Holes in BaAu2SiSe3S in P1 was studied in HSE06+SOC, where its largest ratio of power factor to scattering time at 300 K equals 3.3 ×10¹⁰ W/(m K² s), its largest ratio of power factor to scattering time at 600 K equals 8.6 ×10¹⁰ W/(m K² s) and its largest ratio of power factor to scattering time at 900 K equals 14 ×10¹⁰ W/(m K² s). Within r2SCAN, Hf3GeO8 in P-43m is found to have a Hf root mean square displacement (1D RMSD) at 0 K of 0.027 angstrom, a Ge root mean square displacement (1D RMSD) at 0 K of 0.033 angstrom and an O root mean square displacement (1D RMSD) at 0 K of 0.051 angstrom. K2CrOF5 in Cmcm was studied in r2SCAN+U, where its high-frequency edge of the phonon DOS equals 1019 cm⁻¹, its highest LO phonon frequency at Γ equals 1019 cm⁻¹, its first moment of the normalized phonon density of states equals 274 cm⁻¹, its Debye temperature ΘD based on the mean phonon frequency ⟨ω⟩ equals 525 K, its width of the largest phonon bandgap equals 349 cm⁻¹ and its zero-point energy (ZPE) equals 50.9 meV per atom. CaFe2O4-type BaEr2O4 was studied in r2SCAN (remark: 4f levels left out), where its theoretical smallest direct gap equals 3.83 eV.